Calculated properties

1. zinc blende carborundum, boron incorporated on the carbon sublattice next to boron incorporated on the carbon sublattice, 3C polytype, charge +1, spin 1/2, about Cs symmetry, nucleus: Si with 3 C at 1.88 to 1.89 Å and 1 B at 1.94 Å, 1.94 Å from the atom with the most spin, mean of 2 alike: PBEsol on HSE06 geometries (remark: probably depends on the cell's size; the isotropic part lacks core polarization) A_iso(²⁹Si) 5.67 MHz, anisotropic part b of the silicon-29 hyperfine interaction (where A∥ = a + 2b) -0.38 MHz